Calculations on ordered Ga0.75Al0.25N (space group P3m1, No. 156) with WC yield a hole mass (harmonic mean over directions) of 0.538 m_e. With PBE, we obtain for a 2D sheet of germanium monoselenide an electron affinity of 3.4 eV.